First-principles data

[DFT (r2SCAN)] Pd2Hg5 (No. 127): abs. cross section per particle volume (small sphere in water, 400–700 nm) = 21 μm²/μm³, abs. cross section per particle volume (small sphere in water, 700–1350 nm) = 4.6 μm²/μm³
[DFT (r2SCAN)] Hf6Si2P (No. 189): abs. cross section per particle volume (small sphere in water, 400–700 nm) = 16 μm²/μm³, abs. cross section per particle volume (small sphere in water, 700–1350 nm) = 3.6 μm²/μm³
[DFT (r2SCAN)] Sc3AsSe2 (C2/m): abs. cross section per particle volume (small sphere in water, 400–700 nm) = 13 μm²/μm³, abs. cross section per particle volume (small sphere in water, 700–1350 nm) = 23 μm²/μm³
[DFT (r2SCAN)] Sc3Al (Immm): abs. cross section per particle volume (small sphere in water, 400–700 nm) = 18 μm²/μm³, abs. cross section per particle volume (small sphere in water, 700–1350 nm) = 6.0 μm²/μm³
[DFT (r2SCAN)] Ir2TaAl (No. 123): abs. cross section per particle volume (small sphere in water, 400–700 nm) = 9.9 μm²/μm³, abs. cross section per particle volume (small sphere in water, 700–1350 nm) = 9.5 μm²/μm³
[DFT (r2SCAN)] ZrZn2 (No. 191): abs. cross section per particle volume (small sphere in water, 400–700 nm) = 18 μm²/μm³, abs. cross section per particle volume (small sphere in water, 700–1350 nm) = 6.5 μm²/μm³
[DFT (r2SCAN)] SrNi2Ge2 (No. 129): abs. cross section per particle volume (small sphere in water, 400–700 nm) = 30 μm²/μm³, abs. cross section per particle volume (small sphere in water, 700–1350 nm) = 5.5 μm²/μm³
[DFT (r2SCAN)] WNi4 (No. 87): abs. cross section per particle volume (small sphere in water, 400–700 nm) = 7.5 μm²/μm³, abs. cross section per particle volume (small sphere in water, 700–1350 nm) = 2.9 μm²/μm³
[DFT (r2SCAN)] Ca7Pt2Au2 (No. 44): abs. cross section per particle volume (small sphere in water, 400–700 nm) = 41 μm²/μm³, abs. cross section per particle volume (small sphere in water, 700–1350 nm) = 5.4 μm²/μm³
[DFT (r2SCAN)] PrRu4Sb12 (No. 204): abs. cross section per particle volume (small sphere in water, 400–700 nm) = 7.3 μm²/μm³, abs. cross section per particle volume (small sphere in water, 700–1350 nm) = 2.4 μm²/μm³
[DFT (r2SCAN)] Y8As3NSe4 (No. 166): abs. cross section per particle volume (small sphere in water, 400–700 nm) = 11 μm²/μm³, abs. cross section per particle volume (small sphere in water, 700–1350 nm) = 21 μm²/μm³
[DFT (r2SCAN)] Ca3Ir4Sn4 (No. 217): abs. cross section per particle volume (small sphere in water, 400–700 nm) = 15 μm²/μm³, abs. cross section per particle volume (small sphere in water, 700–1350 nm) = 7.7 μm²/μm³